{"compound": "hydroxylated (101) face of α-cristobalite (SiO2) bearing 4.9 Q³ silanols per nm²", "system": "etch step (*NH)Si(CH3)3 + H2O(g) → *NH2 + Si(CH3)3(OH)(g) (H2O breaking the last Si-N back bond), in-plane cell area of 1.63 nm²", "method": "transition-state theory on HSE06-D3(BJ)//r²SCAN+rVV10 with a ωB97M-V cluster correction", "remark": "r2SCAN+rVV10 missed its lab check on barriers; a lower path may exist", "log10 of the rate of passage through the TS in s⁻¹ per free site from the gas-phase reactant at 1 Torr and 25 °C": -10.5, "log10 of the rate of passage through the TS in s⁻¹ per free site from the gas-phase reactant at 1 Torr and 250 °C": -5.7, "log10 of the rate of passage through the TS in s⁻¹ per free site from the gas-phase reactant at 1 Torr and 600 °C": -3.1, "log10(k/s⁻¹) for barrier crossing from the adsorbed state at 25 °C": -10.1, "log10(k/s⁻¹) for barrier crossing from the adsorbed state at 250 °C": -1.1, "log10(k/s⁻¹) for barrier crossing from the adsorbed state at 600 °C": 3.7}
{"compound": "clean (110) surface of InAs", "system": "reaction AsH3(g) → AsH2* + H* (dissociative adsorption; AsH2 goes to the In atom and H to the As atom) at two bonded surface atoms (bare In and bare As), surface supercell of 1.57 nm²", "method": "transition-state theory on r²SCAN+rVV10", "remark": "this method missed its lab check on barriers", "log rate (base 10, s⁻¹ per free site) with the gas at 1 Torr as the initial state, at 400 °C": -1.9, "log rate (base 10, s⁻¹ per free site) with the gas at 1 Torr as the initial state, at 550 °C": -1.0, "log rate (base 10, s⁻¹ per free site) with the gas at 1 Torr as the initial state, at 700 °C": -0.4, "log10(k/s⁻¹) from the adsorbed state at 400 °C": 4.0, "log10(k/s⁻¹) from the adsorbed state at 550 °C": 5.5, "log10(k/s⁻¹) from the adsorbed state at 700 °C": 6.5}
{"compound": "(0001) surface of β-Si3N4 covered with NH2 (6.0 nm⁻²) and NH (6.0 nm⁻²)", "system": "reaction N-SiH2(NEt2)* + NH2 → N-SiH2(NEtCHMe)* + NH3 (hydrogen abstraction by a radical; following N-H* + SiH2(NEt2)2 → N-SiH2(NEt2)* + HNEt2; the grafted Si is bonded to one NH of the surface), simulation cell of area 1.50 nm²", "method": "transition-state theory on HSE06-D3(BJ)//r²SCAN+rVV10 with a ωB97M-V cluster correction", "remark": "not checked against measurements", "lg(r/s⁻¹) per vacant site for reaction from the gas phase at 100 °C and 1 Torr": 1.4, "lg(r/s⁻¹) per vacant site for reaction from the gas phase at 200 °C and 1 Torr": 1.9, "lg(r/s⁻¹) per vacant site for reaction from the gas phase at 300 °C and 1 Torr": 2.3, "lg(r/s⁻¹) per vacant site for reaction from the gas phase at 400 °C and 1 Torr": 2.6}
{"compound": "H-terminated Si(110) (one H per surface Si atom)", "system": "etch step (*Si)(*SiH)2SiBr + H2O(g) → (*Si)(*SiH)SiBr(OH) + *SiH2 (H2O breaking the Si-Si chain bond), in-plane cell area of 1.25 nm²", "method": "transition-state theory on rev-vdW-DF2//r²SCAN+rVV10", "remark": "r2SCAN+rVV10 missed its lab check on barriers", "log10 of the rate of passage through the TS in s⁻¹ per free site from the gas-phase reactant at 1 Torr and 25 °C": -32.2, "log10 of the rate of passage through the TS in s⁻¹ per free site from the gas-phase reactant at 1 Torr and 250 °C": -17.4, "log10 of the rate of passage through the TS in s⁻¹ per free site from the gas-phase reactant at 1 Torr and 600 °C": -9.3, "log10(k/s⁻¹) for barrier crossing from the adsorbed state at 25 °C": -26.5, "log10(k/s⁻¹) for barrier crossing from the adsorbed state at 250 °C": -10.8}
{"compound": "hydroxylated monoclinic HfO2(-111) surface bearing 2.3 terminal OH and 2.3 bridging OH per nm²", "system": "reaction O-H* + SnBr4 → O-SnBr3* + HBr (first ligand exchange), simulation cell of area 1.31 nm²", "method": "transition-state theory on RPBE//r²SCAN+rVV10", "remark": "r2SCAN+rVV10 missed its lab check on barriers; a lower path may exist; this method's largest rise lies between other states", "lg(r/s⁻¹) per vacant site for reaction from the gas phase at 300 °C and 1 Torr": -12.5, "lg(r/s⁻¹) per vacant site for reaction from the gas phase at 400 °C and 1 Torr": -10.7}
{"compound": "bare 4H-SiC (11-20) slab", "system": "etch step CF3I(g) → CF2 (near the surface, with no covalent bond to it) + F (on 1 Si) + I (on 1 C and 1 Si) (CF3I breaking its C-I bond), cell area 1.07 nm²", "method": "transition-state theory on ωB97M-V//r²SCAN+rVV10", "remark": "not checked against measurements", "lg(r/s⁻¹) per free surface site at 600 °C, starting from the gas at a pressure of 1 Torr": 3.3, "log10(k/s⁻¹) from the adsorbed state at 25 °C": 5.3, "log10(k/s⁻¹) from the adsorbed state at 250 °C": 8.2, "log10(k/s⁻¹) from the adsorbed state at 600 °C": 9.9}
{"compound": "H-terminated Ge(100)-(2×1) (one H per dimer atom)", "system": "etch step (*Ge)2(*GeH)GeCl + HCl(g) → (*Ge)(*GeH)GeCl2 + *GeH (HCl breaking the Ge-Ge back bond), in-plane cell area of 1.28 nm²", "method": "transition-state theory on RPBE//r²SCAN+rVV10", "remark": "r2SCAN+rVV10 missed its lab check on barriers", "log10 of the rate of passage through the TS in s⁻¹ per free site from the gas-phase reactant at 1 Torr and 25 °C": -27.7, "log10 of the rate of passage through the TS in s⁻¹ per free site from the gas-phase reactant at 1 Torr and 250 °C": -14.6, "log10 of the rate of passage through the TS in s⁻¹ per free site from the gas-phase reactant at 1 Torr and 600 °C": -7.5}
{"compound": "bare (10-10) surface of GaN", "system": "etch step CF3I(g) → CF3 (on 1 Ga) + I (on 1 Ga), where the CF3 is held only through its F, with no bond from its C to the surface (CF3I breaking its C-I bond), in-plane cell area of 0.99 nm²", "method": "transition-state theory on HSE06-D3(BJ)//r²SCAN+rVV10", "remark": "not checked against measurements", "log10 of the rate of passage through the TS in s⁻¹ per free site from the gas-phase reactant at 1 Torr and 250 °C": -0.5, "log10 of the rate of passage through the TS in s⁻¹ per free site from the gas-phase reactant at 1 Torr and 600 °C": 0.9, "log10(k/s⁻¹) for barrier crossing from the adsorbed state at 25 °C": -8.6, "log10(k/s⁻¹) for barrier crossing from the adsorbed state at 250 °C": 1.0, "log10(k/s⁻¹) for barrier crossing from the adsorbed state at 600 °C": 6.1}
{"compound": "alpha-AlF3 (01-12), 6-fold coordinated site", "system": "ligand transfer F* + SiHCl(CH3)2 → H* + SiFCl(CH3)2, which hands H to a top Al atom (originally bonded to 6 F), cell area 1.92 nm²", "method": "transition-state theory on r²SCAN+rVV10", "remark": "this method missed its lab check on barriers; a higher saddle may lie on the way; a lower path may exist; the barrier may be largely the molecule's release from another site; the products lie above the transition state", "lg(r/s⁻¹) per free surface site at 250 °C, starting from the gas at a pressure of 1 Torr": -0.4, "lg(r/s⁻¹) per free surface site at 350 °C, starting from the gas at a pressure of 1 Torr": -0.4, "log10(k/s⁻¹) from the adsorbed state at 150 °C": -0.4, "log10(k/s⁻¹) from the adsorbed state at 250 °C": 1.9, "log10(k/s⁻¹) from the adsorbed state at 350 °C": 3.4}
{"compound": "hydroxylated rutile SnO2(110), with 4.7 terminal OH and 4.7 bridging OH per nm²", "system": "reaction O-Sn(OMe)3* + H2O → O-Sn(OH)(OMe)2* + MeOH (co-reactant's ligand exchange; following O-H* + Sn(OMe)4 → O-Sn(OMe)3* + MeOH; the grafted Sn is bonded to one O and one OH of the surface), simulation cell of area 1.29 nm²", "method": "transition-state theory on RPBE//r²SCAN+rVV10", "remark": "r2SCAN+rVV10 missed its lab check on barriers; a barrierless path may exist; a lower path may exist; sensitive to the slab's thickness; the starting surface has a lower form", "lg(r/s⁻¹) per vacant site for reaction from the gas phase at 200 °C and 1 Torr": -0.4, "lg(r/s⁻¹) per vacant site for reaction from the gas phase at 300 °C and 1 Torr": 0.0, "lg(r/s⁻¹) per vacant site for reaction from the gas phase at 400 °C and 1 Torr": 0.3, "log10(k/s⁻¹) from the adsorbed state at 100 °C": 7.6, "log10(k/s⁻¹) from the adsorbed state at 200 °C": 8.7, "log10(k/s⁻¹) from the adsorbed state at 300 °C": 9.5}
{"compound": "fivefold site on the (100) surface of ScF3", "system": "ligand transfer F* + HCOOH → HCOO* + HF, which hands HCOO to a top Sc atom (originally bonded to 5 F), cell area 1.62 nm²", "method": "transition-state theory on RPBE//r²SCAN+rVV10", "remark": "r2SCAN+rVV10 missed its lab check on barriers; a lower path may exist", "lg(r/s⁻¹) per free surface site at 350 °C, starting from the gas at a pressure of 1 Torr": -8.1, "log10(k/s⁻¹) from the adsorbed state at 150 °C": -10.3, "log10(k/s⁻¹) from the adsorbed state at 250 °C": -5.9, "log10(k/s⁻¹) from the adsorbed state at 350 °C": -3.0}
{"compound": "bare NiO(100) surface", "system": "etch step CCl4(g) → CCl3 (on 2 Ni) + Cl (on 1 Ni), where the CCl3 is held only through its Cl, with no bond from its C to the surface (CCl4 breaking its C-Cl bond), cell area 1.38 nm²", "method": "transition-state theory on r²SCAN+rVV10", "remark": "not checked against measurements; a spin crossing wasn't calculated; no Hubbard U", "lg(r/s⁻¹) per free surface site at 250 °C, starting from the gas at a pressure of 1 Torr": 4.1, "lg(r/s⁻¹) per free surface site at 600 °C, starting from the gas at a pressure of 1 Torr": 3.6, "log10(k/s⁻¹) from the adsorbed state at 25 °C": 3.4, "log10(k/s⁻¹) from the adsorbed state at 250 °C": 7.7, "log10(k/s⁻¹) from the adsorbed state at 600 °C": 10.1}
{"compound": "H/Si0.5Ge0.5(100)-(2×1) at a coverage of one H on each dimer atom", "system": "etch step H2O2(g) → H2O (near the surface, with no covalent bond to it) + O (on the site's neighbour Si and a further Ge), with the surface's Si-Ge parted (the first reaction of H2O2 near the Si-Si back bond of (*Ge)(*GeH)(*Si)SiH), near the site: one Si that starts bonded to Si at 2.36, Si at 2.36, Si at 2.39 and Ge at 2.41 Å, 1.22 nm² cell", "method": "transition-state theory on HSE06-D3(BJ)//r²SCAN+rVV10", "remark": "r2SCAN+rVV10 missed its lab check on barriers; another bond may react more easily; one random arrangement of the alloy", "log10 of the rate of passage through the TS in s⁻¹ per free site from the gas-phase reactant at 1 Torr and 25 °C": -11.6, "log10 of the rate of passage through the TS in s⁻¹ per free site from the gas-phase reactant at 1 Torr and 250 °C": -5.4, "log10 of the rate of passage through the TS in s⁻¹ per free site from the gas-phase reactant at 1 Torr and 600 °C": -1.8, "log10(k/s⁻¹) for barrier crossing from the adsorbed state at 25 °C": -5.5, "log10(k/s⁻¹) for barrier crossing from the adsorbed state at 250 °C": 2.2, "log10(k/s⁻¹) for barrier crossing from the adsorbed state at 600 °C": 6.4}
{"compound": "bare InP(110) surface", "system": "reaction MeOH → OMe* + H* (dissociative adsorption), surface supercell of 1.47 nm²", "method": "transition-state theory on RPBE//r²SCAN+rVV10", "remark": "r2SCAN+rVV10 missed its lab check on barriers", "log rate (base 10, s⁻¹ per free site) with the gas at 1 Torr as the initial state, at 100 °C": -10.2, "log rate (base 10, s⁻¹ per free site) with the gas at 1 Torr as the initial state, at 200 °C": -7.6, "log rate (base 10, s⁻¹ per free site) with the gas at 1 Torr as the initial state, at 300 °C": -6.0, "log rate (base 10, s⁻¹ per free site) with the gas at 1 Torr as the initial state, at 400 °C": -4.7, "log10(k/s⁻¹) from the adsorbed state at 100 °C": -3.8, "log10(k/s⁻¹) from the adsorbed state at 200 °C": -0.3}
{"compound": "hydroxylated α-Al2O3(0001) (15.3 bridging OH nm⁻²)", "system": "reaction O-ZnEt* + H2O → O-Zn(OH)* + C2H6 (co-reactant's ligand exchange; following O-H* + ZnEt2 → O-ZnEt* + C2H6; the grafted Zn is bonded to one O and two OH of the surface), simulation cell of area 1.37 nm²", "method": "transition-state theory on RPBE//r²SCAN+rVV10", "remark": "r2SCAN+rVV10 missed its lab check on barriers; the reference surface relaxed to a lower form", "lg(r/s⁻¹) per vacant site for reaction from the gas phase at 100 °C and 1 Torr": -12.0, "lg(r/s⁻¹) per vacant site for reaction from the gas phase at 200 °C and 1 Torr": -8.9, "lg(r/s⁻¹) per vacant site for reaction from the gas phase at 300 °C and 1 Torr": -6.8, "lg(r/s⁻¹) per vacant site for reaction from the gas phase at 400 °C and 1 Torr": -5.4, "log10(k/s⁻¹) from the adsorbed state at 100 °C": -4.5, "log10(k/s⁻¹) from the adsorbed state at 200 °C": -0.9}
{"compound": "surface-fluorinated monoclinic ZrO2(-111) (F coverage: 18.0 atoms/nm²)", "system": "ligand transfer F* + SiCl4 → Cl* + SiFCl3, which hands Cl to a top Zr atom (originally bonded to 5 F and 3 O; already with 1 Cl in place of as many F), cell area 1.33 nm²", "method": "transition-state theory on r²SCAN+rVV10", "remark": "this method missed its lab check on barriers; a higher saddle may lie on the way; the products lie above the transition state; the starting surface has a lower form; the surface is metastable, as it has a lower form", "lg(r/s⁻¹) per free surface site at 150 °C, starting from the gas at a pressure of 1 Torr": -9.2, "lg(r/s⁻¹) per free surface site at 250 °C, starting from the gas at a pressure of 1 Torr": -7.4, "lg(r/s⁻¹) per free surface site at 350 °C, starting from the gas at a pressure of 1 Torr": -6.1, "log10(k/s⁻¹) from the adsorbed state at 150 °C": -3.1, "log10(k/s⁻¹) from the adsorbed state at 250 °C": -0.5, "log10(k/s⁻¹) from the adsorbed state at 350 °C": 1.4}